Calculated properties

[HSE03] tetragonal Zn₂MgSSe₂ in I-4m2, (100) slab, d_slab = 6.0 Å: CBM depth below vacuum = 3.4 eV
[HISS] orthorhombic In₂TeMoO₈ in Cmmm, (010) slab, d_slab = 10.4 Å: CBM depth below vacuum = 5.4 eV
[hybrid DFT (HSE06)] ZnBr2 in I-42d, (110) surface, 6.1 Å film: CBM depth below vacuum = 3.3 eV
[r2SCAN+D3(BJ)] rhombohedral CaPS₃ in R-3, two-dimensional crystal, 4-layer: CBM depth below vacuum = 3.9 eV
[DFT (PBEsol)] monoclinic HfCu₂S₂Se in C2/m, (001) slab, d_slab = 13.3 Å: CBM depth below vacuum = 4.0 eV
[HISS] In5P2As2Sb in Cm, (010) surface, 4.3 Å film: CBM depth below vacuum = 3.3 eV
[hybrid DFT (HSE06)] cubic IrBaCsH₆ in F-43m, (110) slab, d_slab = 11.7 Å: CBM depth below vacuum = 1.1 eV
[PBEsol+U] tetragonal VNbO₅ in P4/nmm, (100) slab, d_slab = 6.8 Å: CBM depth below vacuum = 4.9 eV